r2SCAN run on amorphous S₆₇Si₃₃ (remark: a learned potential made the glass) finished: static dielectric constant = 4.635
r2SCAN run on amorphous Al₂O₃-HfO₂-Nb₂O₅ (34.7 mol% HfO₂ and 17.4 mol% Nb₂O₅, balance Al₂O₃) (remark: a learned potential made the glass) finished: static dielectric constant = 13.572
r2SCAN run on amorphous Al51Ba27Si16Hf6 oxynitride with 36% N (remark: a learned potential made the glass) finished: static dielectric constant = 11.227
r2SCAN run on amorphous Al83Ti17 oxide (remark: a learned potential made the glass) finished: static dielectric constant = 10.970